Simulation summary

Compound  Symmetry  Case  Theory  Result
In2GaBAs4  Pm  Te substituting for As (site 7 of 8), 1 in 16  MACE-MPA-0 (machine-learned potential)  substitution energy 0.04 eV
Bi$_2$Ni$_2$TiMg  I$\bar{4}$2d  -  PET-OMat-S (machine-learned potential)  bulk modulus 87 GPa
Fe$_2$Y$_3$B$_2$N$_3$(100) surface  I4/mmm  6.8 Å thick layer  r2SCAN meta-GGA  work function 3.17 eV
RhAgCaH$_6$  F$\bar{4}$3m  -  WC  calculated widest gap near the Fermi level 2.160 eV; calculated gap between filled and empty levels 2.160 eV